Simulation summary

r²SCAN ΔSCF gives an In atom (neighbours O at 2.08, 2.13, 2.15, 2.16 and 2.27 Å; nearest metal In at 3.21 Å) in amorphous In-Ga-Zn oxide (In:Ga:Zn = 1:2:1) (defect-free, quenched sample 1) (remark: not checked against measurements; a learned potential made the glass) a core-level In 3d binding-energy shift (relative to its element's mean in the defect-free film) of 0.09 eV.
LAK ΔSCF on r²SCAN geometries predicts that an In atom (with a share of the trapped electrons; neighbours O at 2.10, 2.23, 2.31, 2.43 and 2.45 Å; nearest metal In at 2.81 Å; 2.02 Å from the defect) at an O vacancy (charge 0; the missing O was bonded to 3 In and 1 Ga; nearest metals In at 2.0 Å, Ga at 2.0 Å, In at 2.2 Å, In at 2.5 Å and Zn at 3.5 Å) in low-density amorphous InGaZnO4 (4.75 g/cm³) (remark: not checked against measurements; a learned potential made the glass) has a core-level In 3d binding-energy shift (relative to its element's mean in the defect-free film) of -0.29 eV.
LAK ΔSCF on r²SCAN geometries predicts that an In atom (neighbours O at 2.09, 2.13, 2.17, 2.17 and 2.22 Å; nearest metal In at 3.23 Å; 2.77 Å from the defect) at an O vacancy (charge +2; the missing O was bonded to 3 In; nearest metals In at 2.3 Å, In at 2.4 Å, In at 2.5 Å, In at 2.8 Å and Ga at 3.7 Å) in amorphous In-Ga-O with In:Ga = 3:1 (remark: not checked against measurements; a learned potential made the glass; without the cell's charged background, about 0.2 eV higher per unit of positive charge) has a core-level In 3d binding-energy shift (relative to its element's mean in the defect-free film) of 0.43 eV.
r²SCAN ΔSCF gives an In atom (with a share of the trapped electrons; neighbours O at 2.11, 2.13 and 2.18 Å; nearest metal In at 2.87 Å; 6.32 Å from the defect) at interstitial H (charge -1; as a hydroxyl; nearest metals Ga at 2.6 Å, In at 2.6 Å, Ga at 2.6 Å, In at 2.7 Å and Ga at 3.1 Å) in amorphous phase of In-Ga-Zn-O with 2:2:1 cation stoichiometry (remark: not checked against measurements; a learned potential made the glass; it may ionize in a larger cell; metals trap two of the electrons, and in HSE06 such forms are almost never as stable as charge +1; without the cell's charged background, about 0.2 eV higher per unit of positive charge) a core-level In 3d binding-energy shift (relative to its element's mean in the defect-free film) of -0.67 eV.
LAK ΔSCF on r²SCAN geometries gives an In atom (neighbours O at 2.03, 2.09, 2.10, 2.13 and 2.32 Å; nearest metal In at 3.10 Å; 2.57 Å from the defect) at interstitial H (charge +1; as a hydroxyl; nearest metals In at 2.6 Å, In at 2.7 Å, In at 2.9 Å, In at 3.0 Å and In at 3.2 Å) in amorphous In-Zn oxide (In:Zn = 5:1) (remark: not checked against measurements; a learned potential made the glass; without the cell's charged background, about 0.2 eV higher per unit of positive charge) a core-level In 3d binding-energy shift (relative to its element's mean in the defect-free film) of 0.19 eV.
r²SCAN ΔSCF gives an In atom (with a share of the trapped electrons; neighbours O at 2.13, 2.17, 2.39 and 2.42 Å; nearest metal Zn at 2.63 Å; 2.0 Å from the defect) at an O vacancy (charge 0; the missing O was bonded to 3 In and 1 Zn; nearest metals Zn at 1.5 Å, In at 2.0 Å, In at 2.4 Å, In at 2.7 Å and In at 3.4 Å) in amorphous phase of In-Ga-Zn-O with 3:1:2 cation stoichiometry (remark: not checked against measurements; a learned potential made the glass; includes a lasting rearrangement of the glass) a core-level In 3d binding-energy shift (relative to its element's mean in the defect-free film) of -0.45 eV.
PBEsol ΔSCF on HSE06 geometries gives an In atom (bonded to 6 O at 2.12 to 2.41 Å; 6.0 Å into the amorphous InGaZn4O7 from the interface) in a stack of HfO2 on InGaZn4O7 (both amorphous) (remark: atoms' shifts narrowly missed their lab check; one small model of the interface) a core-level In 3d binding-energy shift (relative to the mean line inside the amorphous InGaZn4O7) of 0.20 eV, an initial-state part of the In 3d shift (relative to the mean line inside the amorphous InGaZn4O7) of 0.23 eV and a final-state (screening) part of the In 3d shift (relative to the mean line inside the amorphous InGaZn4O7) of -0.03 eV.
LAK ΔSCF on r²SCAN geometries predicts that an In atom (neighbours O at 2.15, 2.15, 2.22, 2.33 and 2.44 Å; H at 1.91 Å; nearest metal Zn at 3.16 Å; 1.91 Å from the defect) at interstitial H (charge -1; as H on metal; nearest metals In at 1.9 Å, In at 2.1 Å, In at 3.6 Å, In at 3.7 Å and In at 3.8 Å) in amorphous In-Zn-O with In:Zn = 2:1 (remark: not checked against measurements; a learned potential made the glass; usually not the lowest form at this charge; without the cell's charged background, about 0.2 eV higher per unit of positive charge) has a core-level In 3d binding-energy shift (relative to its element's mean in the defect-free film) of 0.00 eV.
LAK ΔSCF on r²SCAN geometries gives an In atom (neighbours O at 2.05, 2.11, 2.15, 2.17 and 2.21 Å; nearest metal Zn at 2.99 Å; 2.37 Å from the defect) at an O vacancy (charge +2; the missing O was bonded to 3 In and 2 Zn; nearest metals Zn at 2.2 Å, In at 2.4 Å, In at 2.4 Å, Zn at 2.4 Å and In at 2.6 Å) in amorphous In-Zn-O with In:Zn = 1:2 (remark: not checked against measurements; a learned potential made the glass; without the cell's charged background, about 0.2 eV higher per unit of positive charge) a core-level In 3d binding-energy shift (relative to its element's mean in the defect-free film) of 0.24 eV.
LAK ΔSCF on r²SCAN geometries predicts that an In atom (with a share of the trapped electrons; neighbours O at 2.16, 2.19 and 2.20 Å; nearest metal Zn at 2.75 Å; 3.31 Å from the defect) at interstitial H (charge -1; as a hydroxyl; nearest metals Zn at 2.4 Å, Zn at 2.5 Å, Zn at 2.6 Å, In at 2.8 Å and Zn at 3.1 Å) in amorphous In-Ga-Zn oxide (In:Ga:Zn = 1:1:2) (remark: not checked against measurements; a learned potential made the glass; it may ionize in a larger cell; metals trap two of the electrons, and in HSE06 such forms are almost never as stable as charge +1; without the cell's charged background, about 0.2 eV higher per unit of positive charge) has a core-level In 3d binding-energy shift (relative to its element's mean in the defect-free film) of -1.07 eV.
LAK ΔSCF on r²SCAN geometries gives a random atom in amorphous phase of In-Ga-Zn-O with 1:3:6 cation stoichiometry (defect-free) (remark: not checked against measurements; a learned potential made the glass) a core-level In 3d binding-energy shift (relative to its element's mean in the defect-free film, highest of 8 sites) of 0.43 eV, a scatter (1σ) of the core-level In 3d binding-energy shift (over 8 sites) of 0.21 eV, a core-level In 3d binding-energy shift (relative to its element's mean in the defect-free film, mean over the 3 sites where it's bonded to 5 O) of 0.11 eV, a core-level In 3d binding-energy shift (relative to its element's mean in the defect-free film, mean over the 5 sites where it's bonded to 6 O) of 0.08 eV, a core-level O 1s binding-energy shift (relative to its element's mean in the defect-free film, mean over 32 sites) of -0.01 eV and a core-level O 1s binding-energy shift (relative to its element's mean in the defect-free film, lowest of 32 sites) of -0.92 eV.
r²SCAN ΔSCF predicts that an In atom (with a share of the trapped electrons; neighbours O at 2.13, 2.22, 2.26 and 2.29 Å; nearest metal In at 2.87 Å; 1.71 Å from the defect) at an O vacancy (charge 0; the missing O was bonded to 3 In; nearest metals In at 1.7 Å, In at 1.9 Å, In at 2.3 Å, In at 3.1 Å and Ga at 3.3 Å) in amorphous In-Ga-Zn oxide (In:Ga:Zn = 2:1:1) (remark: not checked against measurements; a learned potential made the glass) has a core-level In 3d binding-energy shift (relative to its element's mean in the defect-free film) of -0.39 eV.
HSE06 ΔSCF on r²SCAN geometries predicts that the N–Zr complex (N_O–Zr_In) in bixbyite indium sesquioxide (charge 0, on the In site with 6 O at 2.13 to 2.23 Å, atom: In with 1 N at 2.13 Å and 5 O at 2.16 to 2.26 Å, 2.1 Å from the defect) (remark: such values missed their lab check, which had only other elements) has a core-level In 3d binding-energy shift (relative to the same site in the perfect crystal) of -0.31 eV and a core-level In 3d binding-energy shift (relative to the mean over In's sites in the perfect crystal) of -0.30 eV.
HSE06 ΔSCF on r²SCAN geometries predicts that an In atom (with a share of the trapped electrons; neighbours O at 2.09, 2.20, 2.20 and 2.33 Å; nearest metal In at 2.75 Å; 2.15 Å from the defect) at an O vacancy holding one H (charge -1; as H on metal; the missing O was bonded to 3 In; nearest metals In at 1.7 Å, In at 2.1 Å, In at 2.3 Å, Ga at 3.0 Å and Zn at 3.1 Å) in amorphous phase of In-Ga-Zn-O with 4:2:3 cation stoichiometry (remark: not checked against measurements; a learned potential made the glass; it may ionize in a larger cell; metals trap two of the electrons, and in HSE06 such forms are almost never as stable as charge +1; without the cell's charged background, about 0.2 eV higher per unit of positive charge) has a core-level In 3d binding-energy shift (relative to its element's mean in the defect-free film) of -0.42 eV.
r²SCAN ΔSCF predicts that an In atom (with a share of the trapped electrons; neighbours O at 2.11, 2.20, 2.27 and 2.41 Å; nearest metal In at 2.93 Å; 3.32 Å from the defect) at interstitial H (charge -1; as a hydroxyl; nearest metals Ga at 2.5 Å, In at 2.6 Å, Ga at 2.8 Å, In at 3.2 Å and In at 3.3 Å) in amorphous In-Ga-O with In:Ga = 1:1 (remark: not checked against measurements; a learned potential made the glass; metals trap two of the electrons, and in HSE06 such forms are almost never as stable as charge +1; without the cell's charged background, about 0.2 eV higher per unit of positive charge) has a core-level In 3d binding-energy shift (relative to its element's mean in the defect-free film) of -0.30 eV.
HSE06 ΔSCF on r²SCAN geometries predicts that an In atom (with a share of the trapped electrons; neighbours O at 2.14, 2.24, 2.27 and 2.31 Å; nearest metal Zn at 2.80 Å; 2.67 Å from the defect) at interstitial H (charge -1; as a hydroxyl; nearest metals In at 2.3 Å, Zn at 2.4 Å, In at 2.5 Å, Zn at 2.5 Å and In at 2.7 Å) in amorphous phase of In-Ga-Zn-O with 4:1:1 cation stoichiometry (remark: not checked against measurements; a learned potential made the glass; it may ionize in a larger cell; metals trap two of the electrons, and in HSE06 such forms are almost never as stable as charge +1; without the cell's charged background, about 0.2 eV higher per unit of positive charge) has a core-level In 3d binding-energy shift (relative to its element's mean in the defect-free film) of -0.80 eV.
LAK ΔSCF on r²SCAN geometries gives an In atom (with a share of the trapped electrons; neighbours O at 2.02, 2.08 and 2.51 Å; nearest metal In at 2.72 Å; 2.62 Å from the defect) at an O vacancy holding one H (charge -1; as H on metal; the missing O was bonded to 2 In and 2 Ga; nearest metals Ga at 1.9 Å, Ga at 2.4 Å, In at 2.5 Å, In at 2.6 Å and In at 2.7 Å) in amorphous In-Ga-O with In:Ga = 1:2 (remark: not checked against measurements; a learned potential made the glass; metals trap two of the electrons, and in HSE06 such forms are almost never as stable as charge +1; without the cell's charged background, about 0.2 eV higher per unit of positive charge) a core-level In 3d binding-energy shift (relative to its element's mean in the defect-free film) of -0.26 eV.
HSE06 ΔSCF on r²SCAN geometries predicts that Si at the In position in zinc-blende indium monophosphide in F-43m, #216 (charge +1, atom: In with 4 P at 2.55 to 2.63 Å, 4.1 Å from the defect) (remark: such values missed their lab check, which had only other elements; one k-point can split like atoms by about 0.3 eV) has a core-level In 3d binding-energy shift (relative to the perfect crystal) of 0.31 eV.
PBEsol ΔSCF on HSE06 geometries predicts that an In atom (bonded to 5 O at 2.08 to 2.33 Å; 3.6 Å into the amorphous InGaZnO4 from the interface) in a stack of simulation model 2 of a non-crystalline SiO2 layer over non-crystalline InGaZnO4 (remark: atoms' shifts narrowly missed their lab check; one small model of the interface) has a core-level In 3d binding-energy shift (relative to the mean line inside the amorphous InGaZnO4) of 0.21 eV, an initial-state part of the In 3d shift (relative to the mean line inside the amorphous InGaZnO4) of 0.21 eV and a final-state (screening) part of the In 3d shift (relative to the mean line inside the amorphous InGaZnO4) of 0.00 eV.
r²SCAN ΔSCF gives an In atom (neighbours O at 2.07, 2.07, 2.12, 2.13 and 2.37 Å; nearest metal Ga at 3.06 Å) in amorphous In-Ga-O with In:Ga = 1:5 (defect-free, melt-quenched sample 1) (remark: not checked against measurements; a learned potential made the glass) a core-level In 3d binding-energy shift (relative to its element's mean in the defect-free film) of 0.29 eV.
r²SCAN ΔSCF predicts that a random atom in amorphous In-Ga-O with In:Ga = 2:1 (defect-free) (remark: not checked against measurements; a learned potential made the glass) has a core-level In 3d binding-energy shift (relative to its element's mean in the defect-free film, highest of 4 sites) of -0.02 eV, a scatter (1σ) of the core-level In 3d binding-energy shift (over 4 sites) of 0.04 eV, a core-level O 1s binding-energy shift (relative to its element's mean in the defect-free film, mean over 16 sites) of 0.20 eV, a core-level O 1s binding-energy shift (relative to its element's mean in the defect-free film, lowest of 16 sites) of -0.68 eV, a core-level O 1s binding-energy shift (relative to its element's mean in the defect-free film, highest of 16 sites) of 1.03 eV and a scatter (1σ) of the core-level O 1s binding-energy shift (over 16 sites) of 0.56 eV.
LAK ΔSCF on r²SCAN geometries gives an In atom (with a share of the trapped electrons; neighbours O at 2.01, 2.15, 2.17 and 2.36 Å; nearest metal Ga at 2.63 Å; 1.63 Å from the defect) at an O vacancy holding one H (charge -1; as H on metal; the missing O was bonded to 2 In and 2 Zn; nearest metals Ga at 1.6 Å, In at 1.6 Å, Zn at 2.1 Å, Ga at 3.2 Å and Zn at 3.4 Å) in amorphous phase of In-Ga-Zn-O with 3:1:1 cation stoichiometry (remark: not checked against measurements; a learned potential made the glass; it may ionize in a larger cell; metals trap two of the electrons, and in HSE06 such forms are almost never as stable as charge +1; without the cell's charged background, about 0.2 eV higher per unit of positive charge) a core-level In 3d binding-energy shift (relative to its element's mean in the defect-free film) of -0.84 eV.
r²SCAN ΔSCF on HSE06 geometries gives an In atom (bonded to 1 H at 1.75 Å, 2 O at 2.19 to 2.43 Å and 2 P at 2.51 to 2.58 Å; 0.9 Å into the InP from the interface) in a stack of HfO2 on the In-terminated (001) face of InP (remark: atoms' shifts narrowly missed their lab check; one small model of the interface) a core-level In 3d binding-energy shift (relative to the mean line inside the InP) of -0.30 eV.
LAK ΔSCF on r²SCAN geometries predicts that an In atom (with a share of the trapped electrons; neighbours O at 2.13, 2.13 and 2.14 Å; nearest metal In at 2.76 Å; 3.46 Å from the defect) at interstitial H (charge -1; as a hydroxyl; nearest metals Zn at 2.4 Å, Zn at 2.4 Å, Ga at 3.1 Å, In at 3.4 Å and Ga at 3.4 Å) in amorphous phase of In-Ga-Zn-O with 1:1:4 cation stoichiometry (remark: not checked against measurements; a learned potential made the glass; metals trap two of the electrons, and in HSE06 such forms are almost never as stable as charge +1; without the cell's charged background, about 0.2 eV higher per unit of positive charge) has a core-level In 3d binding-energy shift (relative to its element's mean in the defect-free film) of -0.29 eV.